First-principles data

formula	symmetry	functional	remark	result
Mg2BN2Cl	C2/c, no. 15	SCAN+rVV10	-	hole mass (harmonic mean over directions) 1.751 m_e
Ba2CaB2SeS5	Cm, no. 8	DFT (r2SCAN)	-	hole mass (harmonic mean over directions) 0.842 m_e; highest zone-centre vibration of the computed cell 851.2 cm⁻¹; energy of mixing from Ba2CaB2S6 and Ba2CaB2Se6 in the C2/m structure 0.243 meV/atom
MgV2S5O	Cm	DFT (r2SCAN)	doubtful	hole mass (harmonic mean over directions) 1.169 m_e
Ag4C2SO5	Pm, no. 6	r²SCAN+D4	-	hole mass (harmonic mean over directions) 1.011 m_e
Ga2SiS	I-42d, no. 122	mBJ	doubtful	hole mass (harmonic mean over directions) 0.615 m_e
LuGa3SiGe3O14	C2/m, no. 12	DFT (r2SCAN)	-	hole mass (harmonic mean over directions) 2.119 m_e; highest zone-centre vibration of the computed cell 958.6 cm⁻¹
CsLiTeBr6	P312, no. 149	DFT (r2SCAN)	doubtful	hole mass (harmonic mean over directions) 8.264 m_e
AgCaYF6	P3	WC	doubtful	hole mass (harmonic mean over directions) 6.177 m_e
YSbO4	Cmmm, no. 65	vdW-DF-cx	-	hole mass (harmonic mean over directions) 1.954 m_e
ZrGeO4	Cmmm, no. 65	DFT (PBEsol)	-	hole mass (harmonic mean over directions) 1.691 m_e; shear modulus (Hill average) 107.0 GPa; Young's modulus (Hill average) 275.9 GPa; Poisson's ratio (Hill average) 0.289; longitudinal speed of sound in a polycrystal 7.977 km/s
RbBrCl2	R-3m, no. 166	vdW-DF2	-	hole mass (harmonic mean over directions) 2.033 m_e; shear modulus (Hill average) 6.15 GPa; Young's modulus (Hill average) 16.33 GPa; elastic constant C11 23.84 GPa; elastic constant C12 13.18 GPa
Li2LaYTe4	P2/m, no. 10	DFT (LDA)	-	hole mass (harmonic mean over directions) 0.511 m_e